First-principles data

crystal; space group; system; functional; remark; result
calcium and zirconium co-doped AlN, hexagonal BN-like polymorph with planarity enforced, 4.17% and 4.17% of cation sites respectively; -; unstressed, disorder represented by a single Al44Ca2Zr2N48 quasirandom cell; r²SCAN+rVV10; the same calculation in HSE06 missed its lab check; calculated Eg (counting any defect levels) 2.87 eV
TiN (100), bare; -; "bis(ethylbenzene)molybdenum adsorbed on a full inhibitor layer of trimethoxy(propyl)silane (bound by Si(nPr)(OMe)3 → SiC5H13O2* + CH3O*; 1.7 per nm²), less one molecule per cell,, 1.78 nm² surface unit cell"; transition-state theory on r²SCAN+rVV10; "not checked against measurements; its electronic state is in doubt; with estimated vibrations"; "Arrhenius Ea for molecular desorption at 250 °C 0.87 eV; log10 of the attempt frequency for molecular desorption in s⁻¹ at 250 °C 18.4; lg(k_des/s⁻¹), molecular desorption, T = 150 °C 8.0; lg(k_des/s⁻¹), molecular desorption, T = 250 °C 10.0; lg(k_des/s⁻¹), molecular desorption, T = 350 °C 11.4"
pristine Cu(111); -; "reaction [C5H7O2]* + Hf(NMe2)4 → NMe2* + [C5H7O2]Hf(NMe2)3* (Hf(NMe2)4 = tetrakis(dimethylamido)hafnium) at a full inhibitor layer of acetylacetone (enol) (bound by Hacac → C5H7O2* + ½ H2; 2.7 per nm²), less one molecule per cell,, in-plane cell area 1.48 nm², pressure of the gas 10 Pa"; transition-state theory on r²SCAN+rVV10; "not checked against measurements; a product has no bond to the surface, and might desorb; from a constrained structure, not a true saddle; the product can fall back, so it assumes a further step that takes 1 s; with estimated vibrations"; "log10 of the net turnover frequency in s⁻¹ at 150 °C, neglecting competing reactions 2.3; log10 of the net turnover frequency in s⁻¹ at 250 °C, neglecting competing reactions -1.6; log10 of the net turnover frequency in s⁻¹ at 350 °C, neglecting competing reactions -4.3"
pair of neutral As and Lu atoms in vacuum; -; lowest-lying electronic state obtained; scalar-relativistic r²SCAN; -; "energy of the HOMO with the atoms 0.35 Å apart -5.05 eV; energy of the HOMO with the atoms 0.4 Å apart -6.57 eV; energy of the HOMO with the atoms 0.45 Å apart -6.92 eV; energy of the HOMO with the atoms 0.5 Å apart -6.12 eV; energy of the HOMO with the atoms 0.6 Å apart -5.03 eV; energy of the HOMO with the atoms 0.7 Å apart -5.10 eV"
low-density amorphous structure of InGaZnO4 at 5.24 grams per cubic centimetre; -; Zn atom (bonded to 4 O at 1.92 to 2.14 Å), quenched structure 2, no defects; r²SCAN with semicore states; "such values missed their lab check; a learned potential made the glass; the sign means little, as η is near 1"; C_Q (e²qQ/h) of ⁶⁷Zn -25.1 MHz
unmodified α-Al2O3(0001) surface; -; "etch step *OH + *OH → *O + H2O(g) (H2O forming from OH and a neighbouring OH; once the site has reacted with 2 HCl), surface unit cell of 1.37 nm²"; r²SCAN+rVV10; -; q_Bader(H, reacting atom) at the TS 0.66 e
wurtzite ZnO; P63mc; interstitial P, in the growth that favours it most, with chemical potentials relative to the elements of -0.73 eV for P; r²SCAN with HSE06 band edges; "a lower state may be missing; an unsure finite-size correction; not checked against measurements"; E_form at the VBM (q = +3) -1.96 eV
CH4 adsorbed on bare anatase TiO2(101); -; coverage 0.86 per nm², intact; r²SCAN+rVV10; -; Ead (negative values indicate attraction to the surface) -0.25 eV
amorphous Ga2O3; -; "Ga atom (bonded to 4 O; 2.95 Å from the defect) at interstitial H (charge -1; as a hydroxyl; nearest metals Ga at 2.6 Å, Ga at 2.6 Å, Ga at 2.8 Å, Ga at 2.9 Å and Ga at 3.1 Å)"; LAK on r²SCAN geometries; "such values missed their lab check; a learned potential made the glass; metals trap two of the electrons, and in HSE06 such forms are almost never as stable as charge +1; includes a lasting rearrangement of the glass; the sign means little, as η is near 1"; gallium-71 quadrupolar coupling C_Q -23.3 MHz
amorphous indium gallium zinc oxide with an atomic ratio of In:Ga:Zn = 2:2:1; -; "O atom (bonded to 2 In, 1 Ga and 1 Zn; 2.99 Å from the defect) at interstitial H (charge +1; as a hydroxyl; nearest metals Ga at 2.3 Å, Ga at 2.3 Å, Zn at 2.4 Å, Zn at 2.5 Å and In at 2.6 Å)"; HSE06 on r²SCAN geometries; "such values missed their lab check; a learned potential made the glass; includes a lasting rearrangement of the glass"; NQCC C_Q for ¹⁷O -2.13 MHz
elementary step Ta(NH3)F5* → Ta(NH2)F5* + H* on the N-terminated (10-11) surface of ε-phase TaN; -; -; harmonic transition-state theory on r²SCAN+rVV10//rev-vdW-DF2; "the same calculation in rev-vdW-DF2 missed its lab check on barriers; a bond is so stretched that an adsorbate may be little more than its pieces; the barrier may be far too high, as the path may not begin at the reactant's lowest pose"; log10 of the reverse reaction rate per site in s⁻¹ at unit coverages and 300 °C -6.5
gas-phase dissociative electron attachment e⁻ + Sc(OMe)3 → Sc(OMe)2⁻ + OCH3; -; -; B2GP-PLYP-D3(BJ)//ωB97X-D3(BJ); not checked against measurements; thermochemical threshold Eth(0 K) 4.29 eV
Hf2SnC MAX phase; P63/mmc; r2SCAN structure; r²SCAN+SOC; -; vF (Fermi-surface average) 7.53 ×10⁵ m/s
[La(C2H6O7P2)(H2O)6]⁺(aq); -; "square antiprismatic, singlet, ligand bound by 2 phosphoryl O, protonated at alcohol O and phosphoryl O ×2; ligand, in any protonation state: 1-hydroxyethane-1,1-diphosphonate"; B3LYP-D4/C-PCM with no outer waters; -; largest harmonic vibrational wave number ν̃ 3839 1/cm
Mo2 S2 Sb1; P21/m, #11; structure optimized with r2SCAN, axes chosen so that c > a > b; DFT (PBEsol); -; vF (Fermi-surface average) 3.92 ×10⁵ m/s
amorphous In-Ga mixed oxide with a molar In-to-Ga ratio of 1:1; -; In atom (bonded to 6 O at 2.04 to 2.40 Å), quenched structure 2, no defects; r²SCAN with semicore states; "such values missed their lab check, which had only other elements; a learned potential made the glass"; ¹¹⁵In quadrupolar coupling constant C_Q -373 MHz
B-Ta2O5; C2/c, #15; Pt_i defect; hybrid DFT (HSE06); -; "shortest Pt–O separation, defect charge +6 1.88 Å; shortest Pt–O separation, defect charge +5 1.89 Å; shortest Pt–O separation, defect charge +4 1.95 Å; shortest Pt–O separation, defect charge +2 1.98 Å; shortest Pt–O separation, defect charge 0 1.96 Å"
one excess Bi atom in hydrogenated a-SiCN at 39 at.% H; -; charge 0 e, most stable site in each amorphous cell, cell-averaged; HSE06 on r²SCAN geometries; "not checked against measurements; the glass is a bond-switching model; the glass settled further in some cells"; solution energy relative to an isolated Bi atom -0.50 eV
nitrided SiO2 layer on (001)-oriented Si; -; "Si atom (bonded to 4 O at 1.61 to 1.63 Å; bonded to the added O; 1.6 Å into the amorphous SiO2 from the interface) at an N dangling bond (backed by two Si) with O in place of the N (charge 0; 1.9 Å into the amorphous SiO2 from the interface) in a stack"; HSE06 ΔSCF; "atoms' shifts narrowly missed their lab check; one small model of the interface; the frozen core made Si's shifts 12% too large in test molecules; includes this model's interface dipole"; Si 2p binding energy shift with respect to the average in the interior of defect-free silicon 3.78 eV
reaction Ru(acac)3* + O* → Ru(acac)2* + CH3C(O)2CHC(CH3)O* on Ru(0001) precovered with 5.0 O per nm²; -; 1.59 nm² cell, acac: acetylacetonate; r²SCAN+rVV10//rev-vdW-DF2; "the same calculation in rev-vdW-DF2 missed its lab check on clean surfaces' barriers; the barrier may be far too high, as the path may not begin at the reactant's lowest pose; the barrier may be too low, as DFT didn't follow the whole path; DFT didn't follow the whole path"; activation energy relative to the separately adsorbed reactants 1.92 eV
gaseous SeS2; -; name: selenium disulfide; binary-encounter-Bethe (BEB) theory on Hartree-Fock orbitals with an ωB97M-V threshold; "not checked against measurements; its ionization threshold is unsure; spin-contaminated"; "total ionisation cross section σ_ion for 70 eV electrons 10.8 Å²; total ionisation cross section σ_ion for 100 eV electrons 10.0 Å²; total ionisation cross section σ_ion for 200 eV electrons 7.44 Å²; total ionisation cross section σ_ion for 500 eV electrons 4.13 Å²; total ionisation cross section σ_ion for 1000 eV electrons 2.45 Å²"
the gas-phase oxidative addition CoCp(CO) + SiH4 → CoH(SiH3)Cp(CO); -; -; ωB97X-D3(BJ); -; "product Si-H distance for the bond that was broken 2.09 Å; Si–H Mayer bond order in the product (broken bond) 0.18; r_Co–Si (new bond, product geometry) 2.21 Å; BO_Mayer(Co–Si) of the new bond in the product 0.76; r_Co–H (new bond, product geometry) 1.46 Å; BO_Mayer(Co–H) of the new bond in the product 0.69"
amorphous SiO2 film surface with an areal OH density of 4.1/nm²; -; reaction O-H* + SiH2I2 → O-SiHI2* + H2, 1.45 nm² surface unit cell; optB88-vdW//r²SCAN+rVV10; "not checked against measurements; one patch of a glass that a learned potential made; the slab has a lower form"; "reaction energy before product desorption, relative to the separated reactants -1.29 eV; energy of the separated products relative to the separated reactants -1.22 eV; desorption energy of the gaseous by-product 0.07 eV"
wurtzite GaN; P63mc; N on Ga's site, in its lowest form at each charge; hybrid DFT (HSE06); not checked against measurements; "donor level (0/1+) above Ev 1.84 eV; ∂(ε(+1/0) − E_VBM)/∂P 6 meV/GPa; rate of change with pressure of EC − ET for the (+1/0) level 32 meV/GPa"